Computed values

formula	symmetry	functional	resistivity–mean free path product along the worst axis [×10⁻¹⁶ Ω m²]
ordered ScIn₁.₅Ga₁.₅	No. 47	DFT-r2SCAN	14.3
Sn₂BiBa₃O₉	No. 164	DFT-r2SCAN	191